DFT results

Co$_{3}$PtNi$_{2}$Cu$_{2}$Al$_{8}$ (I4mm) | DFT (r2SCAN) | formation energy -0.60 eV atom⁻¹
YCuPb (P6$_{3}$mc) | PET-OMAD-S (machine-learned potential) | formation energy -0.47 eV atom⁻¹
Zr$_{2}$PdGa (P4/mmm) | r²SCAN-L (remark: doubtful: it includes the strain energy of another functional's geometry) | formation energy -0.55 eV atom⁻¹
Ti$_{3}$Ru (Immm) | DFT (PBEsol) | formation energy -0.40 eV atom⁻¹
HfZr$_{2}$Zn$_{3}$ (P4/mmm) | AM05 (remark: doubtful: it includes the strain energy of another functional's geometry) | formation energy -0.23 eV atom⁻¹
Ba$_{3}$CaLa$_{2}$N$_{4}$ (Pm) | vdW-DF2 | formation energy -0.98 eV atom⁻¹
K2Al2SeS3 (P1) | DFT (r2SCAN) | formation energy -1.46 eV atom⁻¹
TiVN (P2$_{1}$/c) | DFT (r2SCAN) | formation energy -1.27 eV atom⁻¹
PdSnSe$_{4}$ (C2/m) | r²SCAN+D3(BJ) | formation energy -0.38 eV atom⁻¹
Pb$_{5}$SSe$_{3}$Te (Cm) | DFT (PBEsol) | formation energy -0.50 eV atom⁻¹
CaGa$_{4}$ (I4/mmm) | PBEsol+D3(BJ) (remark: doubtful: it includes the strain energy of another functional's geometry) | formation energy -0.42 eV atom⁻¹
Cs$_{5}$CuBi$_{2}$ (R$\bar{3}$m) | MACE-MPA-0 (machine-learned potential) | formation energy -0.28 eV atom⁻¹
double perovskite Sr$_{2}$LuBiO$_{6}$ | MACE-MPA-0 (machine-learned potential) | formation energy -2.64 eV atom⁻¹
Ca$_{4}$PoTe$_{3}$ (Pm$\bar{3}$m) | GAM | formation energy -1.17 eV atom⁻¹
SiGeS$_{4}$ (I4$_{1}$/a) | DFT (LDA) (remark: doubtful: it includes the strain energy of another functional's geometry) | formation energy -0.54 eV atom⁻¹
Mg$_{2}$ScSn$_{3}$ (Cmmm) | MACE-MPA-0 (machine-learned potential) | formation energy -0.31 eV atom⁻¹